Within PBEsol, a neutral La-site vacancy in LaKGeS4 in P2_1 (28-atom cell, from the pure elements) is found to have a defect formation enthalpy ΔHf of 8.2 eV.